First-principles data

amorphous In-Ga-Zn-O (In:Ga:Zn = 1:2:1), Ga atom (bonded to 4 O; 2.70 Å from the defect) at interstitial H (charge +1; as a hydroxyl; nearest metals Ga at 2.4 Å, Ga at 2.5 Å, In at 2.6 Å, Ga at 2.7 Å and In at 3.0 Å) / LAK on r2SCAN geometries (remark: such values missed their lab check; a learned potential made the glass) / quadrupole coupling C_Q of ⁷¹Ga -17.2 MHz
Ga-Zn-O in the amorphous phase (Ga:Zn at. ratio 5:1), Ga atom (bonded to 5 O at 1.83 to 2.18 Å), defect-free, melt-quenched sample 4 / LAK on r2SCAN geometries (remark: such values missed their lab check; a learned potential made the glass) / quadrupole coupling C_Q of ⁷¹Ga -10.8 MHz
amorphous In-Ga-Zn oxide (In:Ga:Zn = 3:1:2), Ga atom (bonded to 5 O; 2.44 Å from the defect) at interstitial H (charge -1; as a hydroxyl; nearest metals Ga at 2.4 Å, Ga at 2.5 Å, In at 2.6 Å, In at 2.7 Å and Zn at 3.2 Å) / r2SCAN (remark: such values missed their lab check; a learned potential made the glass; it may ionize in a larger cell; metals trap two of the electrons, and in HSE06 such forms are almost never as stable as charge +1) / quadrupole coupling C_Q of ⁷¹Ga 8.9 MHz / field-gradient asymmetry η 0.25
amorphous Ga-Zn oxide (Ga:Zn = 1:2), Ga atom (bonded to 4 O at 1.81 to 1.89 Å) (the lower in coupling of 2 such), defect-free, quenched sample 4 / LAK on r2SCAN geometries (remark: such values missed their lab check; a learned potential made the glass) / quadrupole coupling C_Q of ⁷¹Ga -12.1 MHz
Ga2O3 with an amorphous structure, Ga atom (bonded to 4 O; 3.33 Å from the defect) at an O vacancy holding one H (charge -1; as H on metal; the missing O was bonded to 3 Ga; nearest metals Ga at 1.6 Å, Ga at 1.9 Å, Ga at 2.1 Å, Ga at 3.2 Å and Ga at 3.4 Å) / HSE06 on r2SCAN geometries (remark: such values missed their lab check; a learned potential made the glass; metals trap two of the electrons) / quadrupole coupling C_Q of ⁷¹Ga 34.3 MHz
amorphous In-Ga-Zn oxide (In:Ga:Zn = 1:4:1), Ga atom (bonded to 4 O; 2.80 Å from the defect) at interstitial H (charge -1; as H on metal; nearest metals In at 1.9 Å, In at 2.1 Å, Ga at 2.8 Å, In at 3.0 Å and Ga at 3.0 Å) / LAK on r2SCAN geometries (remark: such values missed their lab check; a learned potential made the glass; usually not the lowest form at this charge) / quadrupole coupling C_Q of ⁷¹Ga 11.2 MHz
Ga-Zn-O in the amorphous phase (Ga:Zn at. ratio 1:5), Ga atom (with a share of the trapped electrons; neighbours O at 1.88, 1.88 and 1.95 Å; nearest metal Ga at 2.50 Å; 1.79 Å from the defect) at an O vacancy with one H 2.3 Å away (charge -1; as H on metal; the missing O was bonded to 2 Ga and 1 Zn; the metals nearest to the vacant site are Ga at 1.6 Å, Ga at 1.8 Å, Zn at 2.5 Å, Zn at 2.9 Å and Zn at 3.3 Å) / HSE06 on r2SCAN geometries (remark: such values missed their lab check; a learned potential made the glass; metals trap two of the electrons, and in HSE06 such forms are almost never as stable as charge +1) / quadrupole coupling C_Q of ⁷¹Ga -17.9 MHz / field-gradient asymmetry η 0.31
In-Ga-O in the amorphous phase (In:Ga at. ratio 1:5), Ga atom (bonded to 4 O at 1.84 to 1.87 Å), defect-free, melt-quenched sample 6 / LAK on r2SCAN geometries (remark: such values missed their lab check; a learned potential made the glass) / quadrupole coupling C_Q of ⁷¹Ga -17.1 MHz
amorphous In-Ga-Zn-O (In:Ga:Zn = 2:3:1), Ga atom (bonded to 4 O; 2.73 Å from the defect) at interstitial H (charge -1; as H on metal; nearest metals Ga at 1.6 Å, Ga at 2.3 Å, Ga at 2.5 Å, Ga at 2.7 Å and Ga at 3.0 Å) / LAK on r2SCAN geometries (remark: such values missed their lab check; a learned potential made the glass; usually not the lowest form at this charge; the sign means little, as η is near 1) / quadrupole coupling C_Q of ⁷¹Ga 20.8 MHz
reduced-density amorphous InGaZnO4 (ρ = 5.24 g cm⁻³), Ga atom (bonded to 4 O; 2.79 Å from the defect) at an O vacancy with one H 4.2 Å away (charge -1; as H on metal; the missing O was bonded to 2 In and 1 Zn; the metals nearest to the vacant site are In at 1.6 Å, In at 1.8 Å, Zn at 2.2 Å, Zn at 2.6 Å and In at 3.4 Å) / HSE06 on r2SCAN geometries (remark: such values missed their lab check; a learned potential made the glass; metals trap two of the electrons, and in HSE06 such forms are almost never as stable as charge +1) / quadrupole coupling C_Q of ⁷¹Ga 21.1 MHz
amorphous In-Ga-Zn-O (In:Ga:Zn = 1:1:2), Ga atom (bonded to 4 O; 3.29 Å from the defect) at an O vacancy holding one H (charge -1; as H on metal; the missing O was bonded to 1 Ga and 2 Zn; nearest metals Zn at 1.6 Å, Ga at 1.7 Å, Zn at 2.1 Å, Zn at 3.2 Å and Ga at 3.3 Å) / LAK on r2SCAN geometries (remark: such values missed their lab check; a learned potential made the glass; it may ionize in a larger cell; metals trap two of the electrons, and in HSE06 such forms are almost never as stable as charge +1) / quadrupole coupling C_Q of ⁷¹Ga -17.8 MHz
amorphous In-Ga-Zn-O (In:Ga:Zn = 2:1:2), Ga atom (bonded to 4 O; 3.96 Å from the defect) at interstitial H (charge -1; as a hydroxyl; nearest metals Zn at 2.6 Å, Zn at 2.7 Å, In at 2.7 Å, Ga at 3.0 Å and Zn at 3.2 Å) / r2SCAN (remark: such values missed their lab check; a learned potential made the glass; it may ionize in a larger cell; metals trap two of the electrons, and in HSE06 such forms are almost never as stable as charge +1; includes a lasting rearrangement of the glass) / quadrupole coupling C_Q of ⁷¹Ga 28.4 MHz / field-gradient asymmetry η 0.16